Computed values

[r²SCAN] rearranged form of fluorinated rutile TiO2(110), with terminal F and bridging F, recoil ejection of F from the surface, kick along the outward normal to the F atom, which has 1 F-Ti bond to the surface and is outermost, 1.15 nm² cell at 0 K: F–Ti distance (bond to the surface, before recoil) = 1.76 Å, pre-recoil Bader charge Q_B of the F that receives the kick = -0.56 e, average net atomic charge (Bader) per Ti atom bonded to it before the recoil is applied = 2.36 e